rocksalt titanium nitride (Fm-3m), (001) face, 14.9 Å thick layer / rev-vdW-DF2 / density of states N(E) averaged over approximately EF ± 0.2 eV 0.467 states/eV per atom